Calculated properties

1. amorphous In-Ga oxide (In:Ga = 1:2), O atom (bonded to 1 In and 2 Ga; 3.68 Å from the defect) at interstitial H (charge -1; as a hydroxyl; nearest metals Ga at 2.3 Å, Ga at 2.5 Å, In at 2.5 Å, Ga at 2.9 Å and In at 3.0 Å): LAK on r2SCAN geometries (remark: such values missed their lab check; a learned potential made the glass; metals trap two of the electrons, and in HSE06 such forms are almost never as stable as charge +1; includes a lasting rearrangement of the glass) ¹⁷O quadrupole coupling constant (C_Q) 4.24 MHz
2. Si2H6* → SiH3SiH2* + H* on Ni/Si-terminated NiSi(111) with 0.6 iPr-dad per nm², 1.54 nm² cell, iPr-dad: 1,4-diisopropyl-1,4-diazabutadiene: RPBE//rev-vdW-DF2 (remark: an adsorbed state may be short-lived; the reactant is unbound in this method, so this means little) forward activation barrier from the adsorbed reactant 0.04 eV
3. SiC [F-43m], B_C substitutional defect at a 90° Shockley partial with C core, Burgers vector 1/6⟨112⟩, line along ⟨110⟩, glide plane (111), core structure: glide set, with the double-period reconstruction, one defect per 12.3 Å of line: HSE06 on r2SCAN geometries (remark: the same calculation in r2SCAN missed its lab check in Si) segregation energy to the dislocation with E_F at VBM + 0.55 eV, sign chosen so that positive means attraction 2.59 eV, segregation energy to the dislocation with E_F at VBM + 2.23 eV, sign chosen so that positive means attraction 1.41 eV
4. VN [Fm-3m], tensile axis ∥ [111], all other σ_ij = 0: DFT (r2SCAN) (remark: in r2SCAN the structure is unstable, or nearly so, even before it's strained) separation of the vanadium–nitrogen neighbours most extended by the load at 27.5% applied tensile strain 2.168 Å, separation of the vanadium–nitrogen neighbours most extended by the load at 30% applied tensile strain 2.184 Å, separation of the vanadium–nitrogen neighbours most extended by the load at 32.5% applied tensile strain 2.200 Å, separation of the vanadium–nitrogen neighbours most extended by the load at 35% applied tensile strain 2.219 Å, separation of the vanadium–nitrogen neighbours most extended by the load at 37.5% applied tensile strain 2.238 Å, separation of the vanadium–nitrogen neighbours most extended by the load at 40% applied tensile strain 2.257 Å